Calculations on an In atom (bonded to 6 O; to 5 O without the defect; 2.54 Å from the defect) at interstitial H (charge +1; as a hydroxyl; nearest metals In at 2.5 Å, In at 2.6 Å, In at 2.6 Å, In at 2.8 Å and In at 3.1 Å) in amorphous In-Ga-Zn oxide (In:Ga:Zn = 10:1:1) with r2SCAN (remark: such values missed their lab check, which had only other elements; a learned potential made the glass; includes a lasting rearrangement of the glass; the sign means little, as η is near 1) yield a quadrupole coupling C_Q of ¹¹⁵In of 139 MHz and a field-gradient asymmetry η of 0.98. With rev-vdW-DF2, we obtain for the reaction MoOBr2* → MoOBr* + Br* on Si-terminated Mo5Si3(110) (remark: this method puts whole depositions too far uphill) a reaction energy (each species adsorbed separately) of -0.12 eV. With r²SCAN+rVV10//rev-vdW-DF2, we obtain for Al(C2H5)I* dissociating to AlI* + C2H5* on Al/Cu-terminated θ-CuAl2 (101) (remark: the same calculation in rev-vdW-DF2 missed its lab check) an activation barrier from the adsorbed reactant of 0.80 eV. With optB88-vdW//rev-vdW-DF2, we obtain for the reaction Ir(CH2CHCH2)(CO)3* → Ir(CH2CCH2)(CO)3* + H* on Ir(211) precovered with 7.7 NH per nm² (1.82 nm² cell) (remark: the same calculation in rev-vdW-DF2 missed its lab check on clean surfaces' barriers; an adsorbed state may be short-lived; it may split as it lands; the barrier may be far too high, as the path may not begin at the reactant's lowest pose) an activation barrier from the adsorbed reactant of 0.60 eV. Calculations on the reaction Ir(C2H4)2(Cp)* → Ir(cyclo[CCHCHCHCH])(C2H4)2* + H* on Al/Ir-terminated IrAl(110) with harmonic transition-state theory on optB88-vdW//rev-vdW-DF2 (remark: the same calculation in rev-vdW-DF2 missed its lab check on barriers; an adsorbate's ring lies on the surface, and has nearly left its metal) yield a log10 of the backward rate constant in s⁻¹ (300 °C, per site at unit coverages) of -3.5. With optB88-vdW//rev-vdW-DF2, we obtain for the reaction Ru(Me-amd)2(CO)2* → Ru(Me-amd)(CO)2* + Me-amd* on Ru(0001) precovered with 5.0 CH3 per nm² (1.59 nm² cell, Me-amd: N,N'-dimethylacetamidinate) (remark: the same calculation in rev-vdW-DF2 missed its lab check on clean surfaces' barriers; DFT didn't follow the whole path) an activation barrier from the adsorbed reactant of 0.52 eV. With r²SCAN+rVV10, we obtain for the reaction Sn-O + NH3 → Sn-NH2 + H-O of one molecule with one Sn-O bond in amorphous ZnSnO3 (at one 1.96 Å bond picked for a low transition state, with the attacked Sn bonded to 5 O, and the leaving O to 1 Sn and 2 Zn at angles of 110° and 112° to the bond, at the transition state) (remark: a learned potential made the glass; other bonds change too; the attacked bond doesn't fully break; a higher saddle may lie on the way) a distance from the attacked Sn to the leaving O of 2.23 Å, a distance from the attacked Sn to the molecule's N of 2.05 Å, a distance from the molecule's N to the transferred H of 1.52 Å and a distance from the leaving O to the transferred H of 1.04 Å. Calculations on NH3-induced splitting of Ti(OH)3-OTi(OH)3 (TiO2 model cluster) at its Ti–O bond under aqueous conditions (3 extra explicit H2O, [etchant] = 1 M, incoming ligand coordinates to the metal first) with PBE0-D3(BJ)/SMD//B3LYP-D4 (remark: this method missed its lab check; includes the metal's uptake of water; the metal may hold too few waters; forms with a further bridge, which can be much lower, were left out) yield a Gibbs energy of the intermediate relative to the separated reactants (with the bond whole and a new group other than water on the metal, 25 °C) of 15.0 kJ/mol, a Gibbs energy of the second transition state relative to the separated reactants (Ti-O breaks, 25 °C) of 50.9 kJ/mol and a Gibbs energy of the product complex relative to the separated reactants (25 °C) of 44.3 kJ/mol. With HSE06, we obtain for interstitial H next to interstitial H in cubic yttrium(III) oxide [No. 206] (charge +1, spin 1/2, about C1 symmetry, nucleus: H with 1 O at 0.99 Å and 3 Y at 2.33 to 2.68 Å, part of the defect, 4.67 Å from the atom with the most spin) (remark: this charge is never the stable one) an isotropic ¹H hyperfine coupling a of -0.07 MHz, an axial ¹H hyperfine coupling b (A∥ = a + 2b) of 0.71 MHz and a net spin on the atom (in its Voronoi cell) of 0.000 electrons. With r2SCAN, we obtain for a Zn atom (with a share of the trapped electrons; neighbours O at 1.96, 2.00 and 2.09 Å; nearest metal Ga at 2.45 Å; 3.05 Å from the defect) at interstitial H (charge -1; as a hydroxyl; nearest metals Ga at 2.3 Å, Ga at 2.6 Å, Ga at 2.7 Å, Zn at 3.0 Å and Ga at 3.2 Å) in gallium zinc oxide (amorphous, 5 Ga per 1 Zn) (remark: a learned potential made the glass; metals trap two of the electrons; includes a lasting rearrangement of the glass) a gain of s electrons in the atom's sphere (relative to the same atom without the defect) of 0.09. With PBEsol ΔSCF on r²SCAN+rVV10 geometries, we obtain for a surface Zn atom (bonded to 3 O, and to Cl of the adsorbate; 0.1 Å above the adsorbate-free surface's top heavy atom; one of 3 alike) beside reacted MoO2Cl2 (split into ClMoO2 (on O and Zn) and Cl (on Zn)) on ZnO(10-10) (wurtzite, clean surface) (adsorbed at a surface density of 0.75 × 10¹⁴ per cm²) (remark: its lab check passed, but had no case like this; its calibration, in a metal, may not carry over; other products may be lower) a core-level Zn 2p3/2 binding energy (from the vacuum level of the adsorbate-free surface, calibrated to one measured line) of 1026.59 eV. Calculations on the nearest metal to an H on metal at interstitial H (charge -1) in a-In–Ga–Zn–O with cation ratio In:Ga:Zn = 2:1:1 with HSE06 ΔSCF on r²SCAN geometries (remark: not checked against measurements; a learned potential made the glass; without the cell's charged background, about 0.2 eV higher per unit of positive charge; some sites include a lasting rearrangement of the glass; most sites probably have a lower form) yield a core-level Ga 2p binding-energy shift (relative to its element's mean in the defect-free film, mean over 8 sites where that is Ga) of -0.15 eV, a core-level Ga 2p binding-energy shift (relative to its element's mean in the defect-free film, lowest of 8 sites where that is Ga) of -0.88 eV and a core-level Ga 2p binding-energy shift (relative to its element's mean in the defect-free film, highest of 8 sites where that is Ga) of 0.26 eV. With HSE06-D3(BJ)//r²SCAN+rVV10, we obtain for the reaction O-Co(C5H5)* + iPrOH → O-Co(OiPr)* + CpH (co-reactant's ligand exchange; following O-H* + CoCp2 → O-Co(C5H5)* + CpH; the grafted Co is bonded to one O and one OH of the surface) on α-cristobalite SiO2(101) with 4.9 single silanols per nm² (1.63 nm² cell) (remark: not checked against measurements; the reference surface isn't in its lowest form; the reference surface relaxed to a lower form) an adsorption energy before reaction (negative if bound) of -0.98 eV. With dielectric-dependent r²SCAN hybrid on r²SCAN geometries, we obtain for Ge on Ga's site at the Ga core of the 90° Shockley partial in GaAs [F-43m] (Burgers vector 1/6⟨112⟩, line along ⟨110⟩, glide plane (111), core structure: glide set, with the double-period reconstruction, one defect per 16.0 Å of line) (remark: the same calculation in r2SCAN missed its lab check in Si; includes the potential of a charged line, which depends on the cell) a binding energy to the dislocation (positive if they attract, charge +1) of 0.86 eV. With PBEsol on r²SCAN+rVV10 geometries, we obtain for a (111)-oriented CaTiO3/CaZrO3 perovskite superlattice (cation planes per layer: 3/1, stress: 0, space group: P21/c, axes: pseudocubic, a ≤ b ≤ c) (remark: not checked against measurements) a mean Born effective charge of Zr along a of 6.43 e, a mean Born effective charge of Zr along b of 6.46 e, a mean Born effective charge of Zr along c of 6.46 e, a mean Born effective charge of O along a of -3.02 e, a mean Born effective charge of O along b of -3.02 e and a mean Born effective charge of O along c of -3.02 e. Calculations on ZB Zn0.67Mg0.33O containing gallium dopants on 4.17% of cation sites and compensating cation vacancies at a site fraction of 2.08% (fully relaxed, single Zn29Mg16Ga2O48 SQS) with r²SCAN+rVV10 yield an effective coordination number of Mg of 4.0, a mean bond length of Mg of 1.958 Å, an effective coordination number of Zn of 4.0, a mean bond length of Zn of 1.968 Å, an effective coordination number of Ga of 4.0 and a mean bond length of Ga of 1.861 Å.